| formula | symmetry | case | functional | WF [eV] | experiment |
|---|---|---|---|---|---|
| HfTaFe4 | F-43m | (111) surface, ending in 3 Fe over Ta | r2SCAN | 4.64 | - |
| WMo(110) | Cmmm, no. 65 | Mo-terminated, with W beneath | r2SCAN | 4.07 | - |
| Mo2MnB2(110) | P4/mbm, no. 127 | terminated by a half-occupied layer of B, with Mo2B2 beneath | r2SCAN | 4.89 | - |
| DyCu4Ag(100) | F-43m, no. 216 | terminated by a half-occupied layer of Cu, with Ag beneath | r2SCAN | 4.16 | - |
| Ca3Ga4Ge2(100) | C2/m, no. 12 | Ca-terminated, with Ga beneath | r2SCAN | 2.98 | - |
| ZrMnRh2(100) | P4/mmm, no. 123 | ZrRh-terminated, with MnRh beneath | r2SCAN | 4.26 | - |
| ScIr3Si7 | R-3c | (11-23) surface, ending in Sc over Si | r2SCAN | 4.02 | - |
| Ca2MgRh4Ge3 | P-4m2 | (101) surface, ending in 2 Ca over RhGe | r2SCAN | 2.45 | - |
| Dy3SnC(110) | Pm-3m, no. 221 | terminated by a half-occupied layer of Dy, with DySnC beneath | r2SCAN | 2.61 | - |
| antiperovskite La3InN | Pm-3m | (100) surface, ending in La2N over LaIn | r2SCAN+rVV10 | 2.81 | - |
| Sc6InS4(100) | Cmcm, no. 63 | Sc6InS4-terminated, with Sc6InS4 beneath | r2SCAN | 2.98 | - |
| Ba11In6O3(101) | I4/mcm, no. 140 | Ba-terminated, with Ba and In2O beneath | r2SCAN | 2.43 | - |
| stannite-type copper manganese tin selenide(110) | - | terminated by Cu2Se1.5 (out of Cu2Se2), with MnSnSe2 beneath | r2SCAN | 5.53 | - |
| Hf5S8 | R-3m | (10-11) surface, ending in half a plane of S over 3 Hf | r2SCAN | 4.47 | - |
| ScHf4N5 | R-3m | (10-11) surface, ending in N over N, Hf, Hf, N and Sc | r2SCAN | 3.71 | - |
| Mg7Sn(101) | I4/mmm, no. 139 | Mg-terminated, with Mg, Mg, Mg, Mg, Mg and Sn beneath | r2SCAN | 3.69 | - |
| Gd2RuB6(100) | Pbam, no. 55 | B-terminated, with B (out of GdB) and B beneath | r2SCAN | 4.66 | - |
| Co2Ga2Sn(10-10) | P-3m1, no. 164 | CoGa-terminated, with CoGa beneath | r2SCAN | 4.43 | - |
| MnPd4(101) | I4/m, no. 87 | Mn-terminated, with Pd beneath | r2SCAN | 4.14 | - |
| LaZn2InAl(101) | I-4m2, no. 119 | Zn-terminated, with In beneath | r2SCAN | 4.40 | - |
| La3CuN3(001) | P4/mmm, no. 123 | LaN-terminated, with LaN and Cu beneath | r2SCAN | 1.40 | - |
| La4PtTe2S(10-1) | P2/m, no. 10 | La2TeS-terminated, with La beneath | r2SCAN+rVV10 | 2.50 | - |
| Mo5Al22(010) | Fdd2, no. 43 | Al-terminated, with Al and Mo beneath | r2SCAN | 4.23 | - |
| LaRuSi2(10-1) | P21/m, no. 11 | La-terminated, with Ru beneath | r2SCAN | 2.67 | - |
| Hf3SiN(001) | Cmcm, no. 63 | Hf-terminated, with N beneath | r2SCAN | 3.52 | - |
| Co7Ga(110) | Fm-3m, no. 225 | Co3Ga-terminated, with 4 Co beneath | r2SCAN | 4.46 | - |
| YMn4Al8 | I4/mmm | (101) surface, ending in half a plane of Al over YMn2Al2 | r2SCAN | 3.96 | - |
| Ni5Al3(110) | Cmmm, no. 65 | NiAl-terminated, with Ni beneath | r2SCAN | 4.47 | - |
| Ba7Ge6(010) | Pnma, no. 62 | Ba-terminated, with Ba and Ge beneath | r2SCAN | 2.44 | - |
| Nb6Co16Si7 | Fm-3m | (100) surface, ending in 4 Si over Nb | r2SCAN | 4.55 | - |
| Ni3(O2)4(11-20) | R-3, no. 148 | O-terminated, with Ni (out of Ni2O2) and O beneath | r2SCAN | 5.60 | - |
| pentatitanium trisilicide(10-11) | P63/mcm, no. 193 | terminated by a half-occupied layer of Ti, with Si beneath | r2SCAN | 3.55 | Ti5Si3 (P63/mcm): work function 3.71 eV |